perovskite SrTiO3 with 4 Sr replaced by La and 4 Ti by Al in a supercell of 8 formula units, one quasi-random cell, stress-free, space group Cc by DD-PBE0 on r²SCAN+rVV10 geometries (remark: not checked against measurements) -> computed band gap Eg 4.09 eV
polar orthorhombic (Pca21) Hf0.5Zr0.5O2 with Sn on 6.25% of the cation sites, (111) film, 0% biaxial strain, one Hf15Zr15Sn2O64 SQS by HSE06 on r²SCAN+rVV10 geometries (remark: not checked against measurements) -> computed band gap Eg (counting any defect levels) 5.42 eV
wurtzite-type AlN with yttrium substituted on 41.7% of the cation sites, cell and ions relaxed to zero stress, single Al28Y20N48 SQS cell by HSE06 (remark: this method missed its lab check) -> computed band gap Eg (counting any defect levels) 3.63 eV
polar orthorhombic (Pca21) ZrO2 with Mg on 3.12% of the cation sites and compensating vacancies on 1.56% of the O sites, (111) layer under equibiaxial strain of -1%, one Zr31MgO63 special quasi-random cell, domain-wall-free switching with interchange of spacer and polar sublayers by HSE06 on r²SCAN+rVV10 geometries -> computed band gap Eg (at the transition state) 5.35 eV
Dy-doped rocksalt AlN with 8.33% of the cation sites substituted, cell and ions relaxed to zero stress, single Al44Dy4N48 SQS cell by HSE06 on r²SCAN+rVV10 geometries (remark: this method missed its lab check; 4f levels left out) -> computed band gap Eg (counting any defect levels) 4.00 eV
wurtzite GaN with 8.33% Mg and 8.33% Si on the cation sublattice, cell and ions relaxed to zero stress, single Ga40Mg4Si4N48 SQS cell by r²SCAN+rVV10 (remark: the same calculation in HSE06 missed its lab check) -> computed band gap Eg (counting any defect levels) 2.25 eV
a parallel bilayer of MoS2 in AbA BcB stacking, at +1% biaxial strain, sites lettered from the bottom, anions in capitals by rev-vdW-DF2 (remark: not checked against measurements) -> computed band gap Eg 1.04 eV
antipolar o-HfO2 (Pbca) with Ce substituted at 3.12% of the cation sites, cell and ions relaxed to zero stress, single Hf31CeO64 SQS cell by r²SCAN+rVV10 (remark: not checked against measurements) -> computed band gap Eg (counting any defect levels) 2.55 eV
H-WSTe/WSe2 van der Waals bilayer (AbA BaB, upper layer ordered S-W-Te from the interface), anion positions in capital letters, lowest plane first, strained to remove the lattice mismatch by LDA (remark: not checked against measurements) -> computed band gap Eg 0.53 eV
wurtzite-type Ga0.75Sc0.25N with gadolinium substituted on 2.08% of the cation sites, stress-free, single Ga35Sc12GdN48 special quasirandom structure, lowest-barrier path found without constraints for polarization reversal in 48 formula units by HSE06 on r²SCAN+rVV10 geometries (remark: 4f levels left out) -> computed band gap Eg (at the transition state) 3.22 eV
polar orthorhombic (Pca21) Hf0.5Zr0.5O2 with Ca on 3.12% of the cation sites and compensating vacancies on 1.56% of the O sites, (001) layer under equibiaxial strain of +2%, one Zr16Hf15CaO63 special quasi-random cell, domain-wall-free switching with interchange of spacer and polar sublayers by HSE06 on r²SCAN+rVV10 geometries -> computed band gap Eg (at the transition state) 5.16 eV
layered hexagonal (held flat) GaN with Sc on 50% of the cation sites, clamped to the wurtzite phase's (0001) plane at +1% biaxial strain, one quasi-random Ga24Sc24N48 cell by PBEsol (remark: the same calculation in HSE06 missed its lab check) -> computed band gap Eg (counting any defect levels) 1.33 eV
Sc-doped, O-deficient Pca2_1 ZrO2 with Sc on 6.25% of cation sites and O vacancies on 1.56% (charge-compensating) plus 3.12% (uncompensated) of the O sites, cell and ions relaxed to zero stress, single Zr30Sc2O61 SQS cell by HSE06 (remark: not checked against measurements) -> computed band gap Eg (counting any defect levels) 2.06 eV
ZrO2:La,Nb (3.12 and 3.12 cat%, respectively) in the monoclinic P21/c phase, cell and ions relaxed to zero stress, single Zr30LaNbO64 SQS cell by r²SCAN+rVV10 (remark: not checked against measurements) -> computed band gap Eg (counting any defect levels) 3.52 eV
ZrO2 in the polar orthorhombic Pca2_1 phase, -2% biaxial strain in the (111) plane of the film by HSE06 on r²SCAN+rVV10 geometries (remark: not checked against measurements) -> computed band gap Eg 5.57 eV
wurtzite Al0.67Sc0.33N with 8.33% Mg and 8.33% Ti on the cation sublattice, fully relaxed, one Al24Sc16Ti4Mg4N48 SQS, uniform switching through the layered hexagonal (P6_3/mmc) structure by HSE06 on r²SCAN+rVV10 geometries -> computed band gap Eg (at the transition state) 2.20 eV
antipolar Pbca polymorph of ZrO2 containing 3.12% scandium in its cation sublattice and 1.56% fluorine in its anion sublattice, cell and ions relaxed to zero stress, single Zr31ScO63F SQS cell by LDA (remark: not checked against measurements) -> computed band gap Eg (counting any defect levels) 3.83 eV
ZB Ga0.75Sc0.25N containing 16.7% indium (cation basis), cell and ions relaxed to zero stress, single Ga28Sc12In8N48 SQS cell by HSE06 on r²SCAN+rVV10 geometries (remark: this method missed its lab check) -> computed band gap Eg (counting any defect levels) 3.01 eV
anatase TiO2 with 1 Be for Ti and 2 Ta for Ti in 16 formula units, lowest arrangement found, stress-free, space group P1 by DD-PBE0 on r²SCAN+rVV10 geometries (remark: not checked against measurements) -> computed band gap Eg 3.61 eV
antipolar o-HfO2 (Pbca) with Ti substituted at 6.25% of the cation sites, cell and ions relaxed to zero stress, single Hf30Ti2O64 SQS cell by HSE06 on r²SCAN+rVV10 geometries (remark: not checked against measurements) -> computed band gap Eg (counting any defect levels) 4.70 eV
polar orthorhombic (Pca21) HfO2 with In on 12.5% of the cation sites and Ta on 12.5% of the cation sites, stress-free, one quasi-random Hf24In4Ta4O64 cell, uniform polarization reversal with the polar and spacer layers swapping roles by HSE06 on r²SCAN+rVV10 geometries -> computed band gap Eg (at the transition state) 5.62 eV
layered hexagonal (held flat) GaN with Zn on 18.8% of the cation sites and compensating vacancies on 6.25% of the N sites, stress-free, one quasi-random Ga39Zn9N45 cell by LDA (remark: the same calculation in HSE06 missed its lab check) -> computed band gap Eg (counting any defect levels) 0.53 eV
perovskite-phase BaTiO3 with Sn occupying 7 of the Ti sites in 8 formula units, one quasi-random cell, stress-free, space group Pm-3m by HSE06 on r²SCAN+rVV10 geometries (remark: not checked against measurements) -> computed band gap Eg 3.32 eV
polar orthorhombic (Pca21) HfO2 with Sr on 3.12% of the cation sites and compensating vacancies on 1.56% of the O sites, clamped to the polar phase's (001) plane at +1% biaxial strain, in its own lowest orientation, one quasi-random Hf31SrO63 cell by HSE06 on r²SCAN+rVV10 geometries (remark: not checked against measurements) -> computed band gap Eg (counting any defect levels) 5.30 eV